Simulation summary

- Mn diffusion along the Σ5(210)[001] STGB in fcc Ir: RPBE (remark: the same calculation in r2SCAN missed its lab check) diffusion activation energy along [001], including any defect formation 2.33 eV, diffusion activation energy along [12̄0], including any defect formation 2.72 eV, activation energy in the easiest direction minus the bulk value -1.65 eV, lowest grain-boundary diffusion activation energy relative to bulk, including the segregation energy -1.71 eV
- Cu diffusion along the Σ7(321)[1̄11] STGB in fcc Rh: RPBE (remark: the same calculation in r2SCAN missed its lab check) diffusion activation energy along [1̄11], including any defect formation 1.72 eV, diffusion activation energy along [14̄5], including any defect formation 1.72 eV
- Mn migration along a Σ3 [11̄0](111) symmetric tilt boundary of bcc-Mo: RPBE (remark: the same calculation in r2SCAN missed its lab check) diffusion activation energy along [11̄0], including any defect formation 2.10 eV, diffusion activation energy along [112̄], including any defect formation 2.10 eV, activation energy in the easiest direction minus the bulk value -1.73 eV, lowest grain-boundary diffusion activation energy relative to bulk, including the segregation energy -2.56 eV
- Ta diffusion in bulk Cu: RPBE (remark: the same calculation in r2SCAN missed its lab check) activation energy of diffusion, Ea, with any defect formation energy included 1.76 eV
- V diffusion in bulk hcp Ru: DFT (PBEsol) (remark: the same calculation in r2SCAN missed its lab check) activation energy of diffusion, Ea, with any defect formation energy included 5.25 eV